Relaxed structures from a DFT study of atomic F adsorbed on Ru/Si-terminated CsCl-type RuSi(110) precovered with 4.1 F per nm²

They can include metastable forms and reference structures, such as a clean host or a free molecule. Learned potentials proposed many of the starting structures, and made any amorphous part.

A slab (F4Ru32Si32), relaxed in rev-vdW-DF2 with the first 32 atoms held:
68
Lattice="10.1525 0 0 -3.3842 9.5719 0 0 0 22.5" pbc="T T F"
Ru 0.846 1.196 6
Si 3.384 1.196 6
Ru 5.922 1.196 6
Si 8.46 1.196 6
Si 0 3.59 6
Ru 2.538 3.59 6
Si 5.076 3.59 6
Ru 7.614 3.59 6
Ru -0.846 5.982 6
Si 1.692 5.982 6
Ru 4.23 5.982 6
Si 6.768 5.982 6
Si -1.692 8.375 6
Ru 0.846 8.375 6
Si 3.384 8.375 6
Ru 5.922 8.375 6
Si 0 0 8.072
Ru 2.538 0 8.072
Si 5.076 0 8.072
Ru 7.614 0 8.072
Ru -0.846 2.393 8.072
Si 1.692 2.393 8.072
Ru 4.23 2.393 8.072
Si 6.768 2.393 8.072
Si -1.692 4.786 8.072
Ru 0.846 4.786 8.072
Si 3.384 4.786 8.072
Ru 5.922 4.786 8.072
Ru -2.538 7.179 8.072
Si 0 7.179 8.072
Ru 2.538 7.179 8.072
Si 5.076 7.179 8.072
Ru 0.835 1.18 10.046
Ru 5.911 1.18 10.046
Ru 2.55 3.607 10.044
Ru 7.627 3.607 10.044
Ru -0.858 5.967 10.046
Ru 4.219 5.967 10.046
Ru 0.858 8.393 10.044
Ru 5.935 8.393 10.044
Si 3.359 1.213 10.193
Si 8.436 1.212 10.192
Si 0.023 3.572 10.193
Si 5.099 3.572 10.193
Si 1.667 5.999 10.193
Si 6.744 5.999 10.193
Si -1.669 8.357 10.193
Si 3.407 8.357 10.193
Ru 4.226 2.392 12.132
Ru 9.302 2.392 12.132
Ru 0.846 4.782 12.133
Ru 5.922 4.782 12.132
Ru 2.534 7.178 12.133
Ru 7.61 7.178 12.133
Ru -0.846 9.568 12.133
Ru 4.231 9.568 12.132
Si 0.001 0 12.222
Si 5.077 0.001 12.222
Si 3.383 4.786 12.222
Si 8.459 4.785 12.222
Si 1.688 2.388 12.767
Si 6.764 2.388 12.768
Si -0.004 7.174 12.767
Si 5.072 7.174 12.767
F 1.684 2.382 14.401
F 6.761 2.382 14.401
F -0.008 7.168 14.4
F 5.068 7.168 14.401

A slab (F4Ru32Si32), relaxed in rev-vdW-DF2 with the first 32 atoms held:
68
Lattice="10.1525 0 0 -3.3842 9.5719 0 0 0 22.5" pbc="T T F"
Ru 0.846 1.196 6
Si 3.384 1.196 6
Ru 5.922 1.196 6
Si 8.46 1.196 6
Si 0 3.59 6
Ru 2.538 3.59 6
Si 5.076 3.59 6
Ru 7.614 3.59 6
Ru -0.846 5.982 6
Si 1.692 5.982 6
Ru 4.23 5.982 6
Si 6.768 5.982 6
Si -1.692 8.375 6
Ru 0.846 8.375 6
Si 3.384 8.375 6
Ru 5.922 8.375 6
Si 0 0 8.072
Ru 2.538 0 8.072
Si 5.076 0 8.072
Ru 7.614 0 8.072
Ru -0.846 2.393 8.072
Si 1.692 2.393 8.072
Ru 4.23 2.393 8.072
Si 6.768 2.393 8.072
Si -1.692 4.786 8.072
Ru 0.846 4.786 8.072
Si 3.384 4.786 8.072
Ru 5.922 4.786 8.072
Ru -2.538 7.179 8.072
Si 0 7.179 8.072
Ru 2.538 7.179 8.072
Si 5.076 7.179 8.072
Ru 0.839 1.185 10.044
Ru 5.931 1.207 10.043
Ru 2.546 3.6 10.043
Ru 7.607 3.578 10.044
Ru -0.838 5.993 10.043
Ru 4.223 5.971 10.044
Ru 0.839 8.364 10.044
Ru 5.93 8.386 10.043
Si 3.385 1.195 10.214
Si 8.461 1.197 10.169
Si 0 3.589 10.214
Si 5.077 3.59 10.169
Si 1.693 5.983 10.169
Si 6.768 5.981 10.214
Si -1.692 8.376 10.169
Si 3.384 8.374 10.214
Ru 7.618 0.004 12.127
Ru 4.235 2.396 12.127
Ru 9.304 2.388 12.129
Ru 0.85 4.79 12.127
Ru 5.92 4.781 12.129
Ru -2.534 7.182 12.127
Ru 2.536 7.174 12.129
Ru -0.848 9.567 12.129
Si 0.001 -0.001 12.259
Si 6.769 2.392 12.259
Si 3.385 4.786 12.259
Si 0.001 7.178 12.259
Si 5.078 0 12.766
Si 1.694 2.392 12.765
Si -1.69 4.785 12.765
Si 5.078 7.178 12.766
F 1.702 2.391 14.397
F -1.684 4.785 14.399
F 5.084 7.18 14.398
F 1.7 9.571 14.399

A slab (F4Ru32Si32), relaxed in rev-vdW-DF2 with the first 32 atoms held:
68
Lattice="10.1525 0 0 -3.3842 9.5719 0 0 0 22.5" pbc="T T F"
Ru 0.846 1.196 6
Si 3.384 1.196 6
Ru 5.922 1.196 6
Si 8.46 1.196 6
Si 0 3.59 6
Ru 2.538 3.59 6
Si 5.076 3.59 6
Ru 7.614 3.59 6
Ru -0.846 5.982 6
Si 1.692 5.982 6
Ru 4.23 5.982 6
Si 6.768 5.982 6
Si -1.692 8.375 6
Ru 0.846 8.375 6
Si 3.384 8.375 6
Ru 5.922 8.375 6
Si 0 0 8.072
Ru 2.538 0 8.072
Si 5.076 0 8.072
Ru 7.614 0 8.072
Ru -0.846 2.393 8.072
Si 1.692 2.393 8.072
Ru 4.23 2.393 8.072
Si 6.768 2.393 8.072
Si -1.692 4.786 8.072
Ru 0.846 4.786 8.072
Si 3.384 4.786 8.072
Ru 5.922 4.786 8.072
Ru -2.538 7.179 8.072
Si 0 7.179 8.072
Ru 2.538 7.179 8.072
Si 5.076 7.179 8.072
Ru 5.916 1.181 10.04
Ru 2.518 3.561 10.044
Ru 7.619 3.608 10.046
Ru -0.858 5.971 10.04
Ru 4.229 5.981 10.004
Ru 0.863 8.386 10.046
Ru 5.947 8.41 10.045
Ru 0.844 1.193 10.097
Si 3.389 1.196 10.171
Si 8.433 1.216 10.197
Si -0.002 3.593 10.171
Si 5.079 3.595 10.21
Si 1.697 5.987 10.21
Si 6.744 5.998 10.191
Si -1.665 8.356 10.197
Si 3.408 8.357 10.191
Ru 7.606 0.003 12.133
Ru 4.242 2.39 12.121
Ru 9.286 2.414 12.125
Ru 0.84 4.795 12.121
Ru 5.888 4.816 12.14
Ru -2.532 7.172 12.133
Ru 2.579 7.156 12.14
Ru -0.818 9.559 12.125
Si 1.716 2.426 12.239
Si 8.447 4.781 12.239
Si 6.751 9.546 12.205
Si 1.692 9.557 12.239
Si 6.783 2.407 12.767
Si 3.39 4.793 12.787
Si 0.009 7.197 12.767
Si 5.071 7.17 12.788
F 6.731 2.434 14.399
F 3.309 4.679 14.413
F 0.052 7.156 14.399
F 5.157 7.292 14.414

A slab (F5Ru32Si32), relaxed in rev-vdW-DF2 with the first 32 atoms held:
69
Lattice="10.1525 0 0 -3.3842 9.5719 0 0 0 22.5" pbc="T T F"
Ru 0.846 1.196 6
Si 3.384 1.196 6
Ru 5.922 1.196 6
Si 8.46 1.196 6
Si 0 3.59 6
Ru 2.538 3.59 6
Si 5.076 3.59 6
Ru 7.614 3.59 6
Ru -0.846 5.982 6
Si 1.692 5.982 6
Ru 4.23 5.982 6
Si 6.768 5.982 6
Si -1.692 8.375 6
Ru 0.846 8.375 6
Si 3.384 8.375 6
Ru 5.922 8.375 6
Si 0 0 8.072
Ru 2.538 0 8.072
Si 5.076 0 8.072
Ru 7.614 0 8.072
Ru -0.846 2.393 8.072
Si 1.692 2.393 8.072
Ru 4.23 2.393 8.072
Si 6.768 2.393 8.072
Si -1.692 4.786 8.072
Ru 0.846 4.786 8.072
Si 3.384 4.786 8.072
Ru 5.922 4.786 8.072
Ru -2.538 7.179 8.072
Si 0 7.179 8.072
Ru 2.538 7.179 8.072
Si 5.076 7.179 8.072
Ru 0.83 1.175 10.048
Ru 5.91 1.185 10.043
Ru 2.533 3.582 10.006
Ru 7.621 3.604 10.043
Ru -0.852 5.967 10.044
Ru 4.235 5.99 10.006
Ru 0.858 8.387 10.044
Ru 5.938 8.399 10.048
Si 3.362 1.216 10.189
Si 8.44 1.211 10.189
Si 0.025 3.577 10.19
Si 5.067 3.596 10.208
Si 1.703 5.976 10.208
Si 6.745 5.996 10.19
Si -1.671 8.361 10.189
Si 3.407 8.356 10.189
Ru 7.603 0.007 12.124
Ru 4.205 2.412 12.133
Ru 9.297 2.402 12.125
Ru 0.873 4.768 12.133
Ru 5.897 4.806 12.133
Ru -2.529 7.171 12.124
Ru 2.566 7.162 12.133
Ru -0.835 9.566 12.124
Si 5.076 0.001 12.212
Si -1.691 4.786 12.215
Si -3.385 9.571 12.205
Si 6.764 2.397 12.708
Si 0.004 7.178 12.706
Si 1.702 2.408 12.76
Si 3.386 4.789 12.808
Si 5.067 7.167 12.764
F 6.718 2.428 14.341
F 0.051 7.144 14.339
F 1.603 2.267 14.383
F 3.385 4.788 14.438
F 5.168 7.311 14.386

A slab (F5Ru32Si32), relaxed in rev-vdW-DF2 with the first 32 atoms held:
69
Lattice="10.1525 0 0 -3.3842 9.5719 0 0 0 22.5" pbc="T T F"
Ru 0.846 1.196 6
Si 3.384 1.196 6
Ru 5.922 1.196 6
Si 8.46 1.196 6
Si 0 3.59 6
Ru 2.538 3.59 6
Si 5.076 3.59 6
Ru 7.614 3.59 6
Ru -0.846 5.982 6
Si 1.692 5.982 6
Ru 4.23 5.982 6
Si 6.768 5.982 6
Si -1.692 8.375 6
Ru 0.846 8.375 6
Si 3.384 8.375 6
Ru 5.922 8.375 6
Si 0 0 8.072
Ru 2.538 0 8.072
Si 5.076 0 8.072
Ru 7.614 0 8.072
Ru -0.846 2.393 8.072
Si 1.692 2.393 8.072
Ru 4.23 2.393 8.072
Si 6.768 2.393 8.072
Si -1.692 4.786 8.072
Ru 0.846 4.786 8.072
Si 3.384 4.786 8.072
Ru 5.922 4.786 8.072
Ru -2.538 7.179 8.072
Si 0 7.179 8.072
Ru 2.538 7.179 8.072
Si 5.076 7.179 8.072
Ru 0.825 1.167 10.04
Ru 5.919 1.195 10.008
Ru 2.547 3.603 10.04
Ru 7.615 3.587 10.008
Ru -0.846 5.978 10.008
Ru 0.844 8.376 10.008
Ru 4.23 5.982 10.082
Ru 5.909 8.357 10.081
Si 3.397 1.187 10.207
Si 8.427 1.22 10.195
Si -0.013 3.599 10.208
Si 5.108 3.566 10.196
Si 1.659 6.005 10.195
Si 6.803 5.958 10.199
Si -1.659 8.351 10.196
Si 3.35 8.399 10.199
Ru 7.583 0.026 12.129
Ru 4.247 2.384 12.132
Ru 9.293 2.405 12.131
Ru 0.832 4.8 12.132
Ru 5.958 4.765 12.13
Ru -2.503 7.158 12.13
Ru 2.506 7.204 12.129
Ru -0.83 9.564 12.131
Si 0.01 0.015 12.198
Si 3.376 4.774 12.198
Si 5.077 7.179 12.208
Si 1.694 2.397 12.648
Si 6.771 2.395 12.82
Si 8.455 4.795 12.82
Si 0.002 7.182 12.822
Si 1.701 9.568 12.819
F 1.696 2.398 14.284
F 5.032 0.037 14.445
F 6.771 2.397 14.448
F -1.642 4.757 14.446
F 0.003 7.183 14.45

A slab (F4Ru32Si32), relaxed in rev-vdW-DF2 with the first 32 atoms held:
68
Lattice="10.1525 0 0 -3.3842 9.5719 0 0 0 22.5" pbc="T T F"
Ru 0.846 1.196 6
Si 3.384 1.196 6
Ru 5.922 1.196 6
Si 8.46 1.196 6
Si 0 3.59 6
Ru 2.538 3.59 6
Si 5.076 3.59 6
Ru 7.614 3.59 6
Ru -0.846 5.982 6
Si 1.692 5.982 6
Ru 4.23 5.982 6
Si 6.768 5.982 6
Si -1.692 8.375 6
Ru 0.846 8.375 6
Si 3.384 8.375 6
Ru 5.922 8.375 6
Si 0 0 8.072
Ru 2.538 0 8.072
Si 5.076 0 8.072
Ru 7.614 0 8.072
Ru -0.846 2.393 8.072
Si 1.692 2.393 8.072
Ru 4.23 2.393 8.072
Si 6.768 2.393 8.072
Si -1.692 4.786 8.072
Ru 0.846 4.786 8.072
Si 3.384 4.786 8.072
Ru 5.922 4.786 8.072
Ru -2.538 7.179 8.072
Si 0 7.179 8.072
Ru 2.538 7.179 8.072
Si 5.076 7.179 8.072
Ru 0.834 1.18 10.045
Ru 5.91 1.181 10.045
Ru 2.55 3.606 10.044
Ru 7.625 3.606 10.045
Ru -0.857 5.965 10.045
Ru 4.218 5.966 10.044
Ru 0.859 8.392 10.046
Ru 5.933 8.393 10.046
Si 3.36 1.214 10.192
Si 8.437 1.213 10.191
Si 0.024 3.574 10.194
Si 5.1 3.572 10.194
Si 1.669 5.999 10.194
Si 6.746 5.998 10.194
Si -1.668 8.359 10.191
Si 3.409 8.358 10.193
Ru 2.538 -0.001 12.131
Ru 7.613 0.003 12.132
Ru 4.23 2.392 12.134
Ru 9.306 2.392 12.132
Ru 0.846 4.784 12.134
Ru 5.922 4.789 12.134
Ru -2.536 7.179 12.131
Ru 2.541 7.179 12.134
Si 3.382 4.783 12.223
Si 8.458 4.783 12.224
Si 1.69 9.569 12.221
Si 6.767 9.569 12.225
Si 1.691 2.392 12.77
Si 6.769 2.399 12.766
Si 0.005 7.183 12.764
Si 5.083 7.189 12.77
F 1.69 2.389 14.404
F 6.767 2.393 14.399
F 0.002 7.179 14.398
F 5.079 7.184 14.404
